DFT results

Calculations on the recoil ejection of C from the surface of 4H SiC (0001) slab with one H on every top Si atom (kick 25° from the outward normal at a random open azimuth to the C atom with 4 C-Si bonds to the surface, 2.10 Å below the highest atom, 0.98 nm² cell at 0 K, single trajectory after a 19.69 eV recoil) with r2SCAN molecular dynamics yield a restoring force on C at 3.64 fs of 5.64 eV/Å, a restoring force on C at 7.17 fs of 3.88 eV/Å, a restoring force on C at 10.47 fs of 5.37 eV/Å, a restoring force on C at 14.91 fs of 4.74 eV/Å, a restoring force on C at 20.56 fs of 4.23 eV/Å and a restoring force on C at 26.66 fs of 3.15 eV/Å.